Computed values

When Pd6Ag2B (Fm-3m, #225) is calculated with HSE12s, the theoretical band gap is 0.00 eV.
We ran AM05 on Sc2MnCo2Al (C2/m, #12) (remark: doubtful: it includes the strain energy of another functional's geometry) and found that its energy of mixing from Sc2Mn3Al and Sc2Co3Al in the R-3m structure is 5.005 meV/atom.
When the (001) facet of Sr2AlO4 (I4/mmm, #139) (12.4-Å-thick slab) is calculated with r2SCAN meta-GGA, the surface energy is 0.67 J/m2.
When V_La^{0} in LaScPd6 (P4/mmm, #123) (vs. pure elements, 32 atoms/cell) is calculated with rVV10 (remark: doubtful: it includes the strain energy of another functional's geometry), the formation energy is 4.00 eV.
When Ir_Co in CoNi3Ge2Si2 (Amm2, #38) (1 out of 4) is calculated with GGA-PBEsol, the substitution energy is 0.08 eV.
When the (100) facet of TaCoNi (I4mm, #107) (6.2-Å-thick slab) is calculated with GGA-PBEsol, the work function is 4.34 eV.
We ran r2SCAN+rVV10 on the (110) facet of NiMoO4 (Cmcm, #63) (9.4-Å-thick slab) and found that its largest spin moment on one atom is 1.716 μB.
We ran r2SCAN meta-GGA on MnIr3 (Pm-3m, #221) and found that its formation energy is -0.22 eV/atom.
When MnPdCo6 (P-6m2) is calculated with GGA-PBEsol, the density of states within about 0.4 eV of the Fermi level is 1.362 states/eV per atom, the spin polarisation near the Fermi level is -21.93 % and the largest spin moment on one atom is 2.444 μB.
We ran PBEsol+D3(BJ) on the (100) facet of GaAs (P4_2/mnm, #136) (10.4-Å-thick slab) and found that its electron affinity is 4.17 eV. Measurements on GaAs (F-43m) find an electron affinity of 4 eV (single crystal, (100) face, photoemission yield spectroscopy).
When a neutral As vacancy (site 1 of 2) in Ga4N3As (Pm) (32-atom cell) is calculated with r2SCAN meta-GGA, the mean outward shift of the defect site's first shell of neighbours is -0.360 Å and the largest shift of a host atom is 0.784 Å.
When the (110) facet of FeCo3Ni2 (C2/m, #12) (9.6-Å-thick slab) is calculated with r2SCAN meta-GGA (remark: doubtful: it includes the strain energy of another functional's geometry), the surface energy is 2.49 J/m2.
We ran HSE06 hybrid DFT on Pb_Ga in KGaPo2 (I4/mcm, #140) (1 out of 8) and found that its largest spin moment on one atom is 0.095 μB.
We ran AM05 on a neutral Si interstitial in CaPt4Si2 (P42/mnm) (28-atom cell) and found that its density of states within about 0.4 eV of the Fermi level is 0.355 states/eV per atom.
We ran HISS on BaPbTi2O6 (Pmm2, #25) and found that its mean electron effective mass is 0.80 m_e.
We ran MACE-MPA-0 (machine-learned potential) on V_O^{0} (next to 1 Ir) in La6IrO12 (R-3, #148) (vs. pure elements, 38 atoms/cell) and found that its formation energy is 2.71 eV.